DFT results

Task: estimate the WC result for the (101) surface of Y₃PdCu₂ (space group P4/mmm) (d_slab = 9.8 Å).
Answer: workfunction 3.4 eV

Task: estimate the vdW-DF-cx result for the (101̄0) surface of Zr₃Co₂PdAl₃ (space group P6̄2m) (d_slab = 12.0 Å).
Answer: workfunction 3.4 eV

Q: What does vdW-DF3-opt2 give for a (100)-oriented slab of WPd₃ (~9 Å slab cut parallel to the {0001} planes of the hexagonal parent structure)?
A: The workfunction is 5.4 eV.

Task: estimate the DFT-LDA result for the (100) surface of SrNi₂Si (space group Pmmn) (d_slab = 7.9 Å).
Answer: workfunction 3.5 eV

Task: estimate the r2SCAN meta-GGA result for a (110)-oriented slab of Mg₂Sc₃Ni₂ (thickness ≈ 11 Å, indices referred to the ordered cell, Cd substituted for the outermost Mg) (remark: doubtful).
Answer: workfunction 3.8 eV

Q: What does SOGGA give for the (101) surface of Rh2PdZn3 (space group P4/mmm) (11.3 Å film)?
A: The workfunction is 4.3 eV.

Task: estimate the r2SCAN meta-GGA result for the (101̄0) surface of Pd₂Te₃ (space group P3̄m1) (d_slab = 10.6 Å).
Answer: workfunction 4.8 eV

Task: estimate the r2SCAN meta-GGA result for the (100) surface of La₆ZnIn (space group I4/mmm) (d_slab = 5.3 Å).
Answer: workfunction 2.9 eV

Task: estimate the WC result for a (110)-oriented slab of Nb₂WMo (≈9-Å-thick layer).
Answer: workfunction 4.8 eV

Task: estimate the r2SCAN meta-GGA result for the (110) surface of full-Heusler ScPd₂Sn (d_slab = 6.9 Å).
Answer: workfunction 4.0 eV

Task: estimate the GGA-PBEsol result for a (001)-oriented slab of calcium iridate (CaIrO₃) (≈10-Å-thick layer).
Answer: workfunction 4.5 eV

Q: What does r2SCAN meta-GGA give for the (110) surface of Ta₃WMo₂ (space group P4/mmm) (d_slab = 4.5 Å)?
A: The workfunction is 4.6 eV.

Q: What does GGA-PBEsol give for the (101̄0) surface of URhIn (space group P6̄2m) (d_slab = 6.2 Å)?
A: The workfunction is 3.2 eV.

Task: estimate the BEEF-vdW result for a 2D form of WMoVSe₆ (space group Cm) (number of layers: 2).
Answer: workfunction 5.4 eV

Q: What does r2SCAN+SOC give for the (110) surface of Ir₃ZnGa₂ (space group P4/mmm) (d_slab = 8.5 Å)?
A: The workfunction is 5.1 eV.

Task: estimate the vdW-DF3-opt1 result for the neutral yttrium vacancy in a sheet of Y₂GeCl₂ (supercell of 45 atoms) (remark: doubtful).
Answer: workfunction 4.5 eV

Q: What does r2SCAN meta-GGA give for the (110) surface of Y₄AgIn (space group P4/mmm) (d_slab = 7.5 Å)?
A: The workfunction is 3.1 eV.

Task: estimate the HSE06 hybrid DFT result for the (100) surface of CuZn₂Al (space group I4/mmm) (d_slab = 3.8 Å) (remark: doubtful).
Answer: workfunction 4.0 eV

Q: What does DFT-LDA give for the (101̄0) surface of La₂Zn₆Ge₃ (space group P6̄2m) (d_slab = 13.2 Å)?
A: The workfunction is 3.4 eV.

Task: estimate the r2SCAN meta-GGA result for the (110) surface of CaAlSi (space group I41md) (13.4 Å film).
Answer: workfunction 3.7 eV

Task: estimate the r2SCAN meta-GGA result for the (100) surface of Ba₄SbBiO (space group I4mm) (d_slab = 13.0 Å).
Answer: workfunction 2.6 eV

Task: estimate the HSE06 hybrid DFT result for the (110) surface of WFePt₂ (space group P4/mmm) (d_slab = 5.8 Å).
Answer: workfunction 4.7 eV

Task: estimate the BEEF-vdW result for the (001) surface of WV₂O₆ (space group P4₂/mnm) (d_slab = 12.9 Å).
Answer: workfunction 4.1 eV

Q: What does HSE06 hybrid DFT give for the (110) surface of RuPtP (space group F-43m) (11.8 Å film)?
A: The workfunction is 5.0 eV.

Q: What does r2SCAN meta-GGA give for Ti substituting for Hf (12-fold site) in a sheet of HfSTe (1 in 12)?
A: The workfunction is 5.0 eV.

Q: What does AM05 give for the (112̄0) surface of BaLa₃ (space group R3̄m) (d_slab = 11.2 Å)?
A: The workfunction is 1.4 eV.

Q: What does r2SCAN meta-GGA give for the (110) surface of TiTa (space group P4/mmm) (d_slab = 8.2 Å)?
A: The workfunction is 3.5 eV.

Task: estimate the r2SCAN meta-GGA result for the (001) surface of LaRhIn₂ (space group Cmcm) (d_slab = 11.9 Å).
Answer: workfunction 4.0 eV

Task: estimate the HISS result for the (110) surface of Zr₂RuZn (space group P4/mmm) (d_slab = 9.2 Å).
Answer: workfunction 4.2 eV

Q: What does r2SCAN+rVV10 give for the (100) surface of SnAs (space group I4mm) (9.9 Å film)?
A: The workfunction is 5.0 eV.

Task: estimate the r2SCAN meta-GGA result for the (111) surface of nickel (Ni) (space group Fm3̄m) (d_slab = 6.0 Å) (remark: doubtful).
Answer: workfunction 4.8 eV
Experiment gives it a work function of 5.2 eV ((111) face).

Q: What does HSE06+D3(BJ) give for a 2D form of Hf₂PSe₂ (space group R3̄m) (number of layers: 2) (remark: doubtful)?
A: The workfunction is 5.2 eV.